perovskite BaTiO3 with 1 Ti vacancy and 2 O vacancies in 8 formula units (lowest arrangement found, stress-free) was studied in HSE06 on r2SCAN+rVV10 geometries (remark: not checked against measurements), where its energy relative to 0.875 perovskite BaTiO3 + 0.125 rock-salt BaO equals 224.1 meV per formula unit.